cubic Y2O3 [Ia-3], vacancy–N defect pair (VY–NO), charge -1, spin 1/2, on the Y site with 6 O at a mean 2.28 Å, about C1 symmetry, nucleus: Y with 5 O at 2.14 to 2.29 Å, 3.48 Å from the atom with the most spin / HSE06 hybrid DFT (remark: this charge is never the stable one; the isotropic part lacks core polarization) / isotropic ⁸⁹Y hyperfine coupling a: -0.27 MHz / axial ⁸⁹Y hyperfine coupling b (A∥ = a + 2b): -0.30 MHz